{"formula": "InGaZnO4 in the amorphous phase", "case": "O atom (bonded to 2 In, 1 Ga and 1 Zn at 1.86 to 2.34 Å), defect-free, melt-quenched sample 6", "xc": "HSE06 on r2SCAN geometries", "remark": "such values missed their lab check; a learned potential made the glass", "¹⁷O quadrupolar coupling constant C_Q [MHz]": -3.59}
{"formula": "a-SiO2 with an OH site density of 4.1 sites/nm²", "case": "dimethylbis(methylcyclopentadienyl)hafnium adsorbed on a full inhibitor layer of acetic acid (bound by AcOH + OH* → C2H3O2* + H2O; 3.4 per nm²), less one molecule per cell,, in-plane cell area 1.45 nm²", "xc": "rev-vdW-DF2//r2SCAN+rVV10", "remark": "not checked against measurements; one patch of a glass that a learned potential made; the slab has a lower form", "E_ads of the molecule (negative = bound) [eV]": -0.71}